DFT-r2SCAN run on half-Heusler GdPdBi, (110) slab, film 11.8 angstroms in thickness finished: magnetic moment = 2.34 μB per atom
DFT-HSE06 run on Sn3Ge2Si7 [Pm] finished: theoretical widest gap near the Fermi level = 0.748 eV, theoretical gap between filled and empty levels = 0.748 eV
DFT-r2SCAN run on Sc4ZrNi5 [P4/mmm], (110) surface, 8.8 Å film finished: mean distance to the nearest neighbour = 2.568 Å, distance between the film's outermost nuclei = 7.088 Å, shortest distance between two atoms = 2.514 Å
DFT-HSE06 run on ZrTa2WC4 [I-4m2] finished: theoretical band gap = 0.00 eV
r²SCAN+SOC run on SnSTe [C2], neutral S monovacancy (site 2 of 2), 24-atom supercell, elemental reference states (remark: doubtful: it includes the strain energy of another functional's geometry) finished: formation energy = 1.13 eV
MS-B86bl run on ZrNiSi [Pnma], neutral Zr antisite on the Ni site, 24-atom supercell, elemental reference states (remark: doubtful: it includes the strain energy of another functional's geometry) finished: formation energy = 2.67 eV
DFT (LDA) run on Sn5S8Se2 [P-3m1], substitutional Br on the S site (site 3 of 4), 1/24 substitution finished: theoretical gap between filled and empty levels = 0.000 eV
DFT-HSE06 run on WPd12 [Im-3] finished: theoretical band gap = 0.00 eV
DFT-r2SCAN run on LiYS2 [I41/amd], (100) surface, 10.8 Å film finished: electron affinity = 3.09 eV
DFT-r2SCAN run on In6AlP5Sb2 [P1], neutral P interstitial, 28-atom cell, from the pure elements (remark: doubtful) finished: formation energy = 2.28 eV
DFT-PBEsol run on TaNbW4 [P-3m1], (11-20) slab, film 9.0 angstroms in thickness finished: surface energy = 3.24 J/m²
HSE12 run on Ge2STe, sheet (remark: doubtful) finished: ionization energy = 4.45 eV
DFT-HSE06 run on Ta2W2Mo [R-3m], substitutional Hf on the W site, 1/14 substitution finished: density of states within about 0.4 eV of the Fermi level = 0.545 states/eV per atom
DFT-PBEsol run on Hf2CoAl8 [Cmmm], substitutional Pb on the Al site (site 1 of 3), 1/24 substitution finished: substitution energy = 1.81 eV
DFT-r2SCAN run on Sc2Rh4Pt2B [I4/mmm], (101) surface, 13.8 Å film finished: density of states within about 0.2 eV of the Fermi level = 0.911 states/eV per atom
DFT-r2SCAN run on MoAlN2 [P3m1] finished: lattice constant a = 2.993 Å, lattice constant c = 5.733 Å